Simulation summary

HfSe [P-6m2, no. 187] was studied in DFT-LDA (remark: doubtful: it includes the strain energy of another functional's geometry), where its formation energy equals -1.32 eV/atom.
Within MACE-MPA-0+D3(BJ) (machine-learned potential), Ge_Ga in InGaN2 [R3m, no. 160] (1 in every 7 substituted) is found to have a substitution energy of 0.69 eV.
Within GGA-PBE, a neutral Sn vacancy (site 2 of 2) in Sn3SiO8 [Cmmm] (24-atom cell) is found to have a net spin moment of the cell of 4 μB and a largest spin moment on one atom of 0.465 μB.
Pd6Bi3SbSe4 [Cm, no. 8] was studied in GGA-PBE, where its calculated band gap equals 0.00 eV.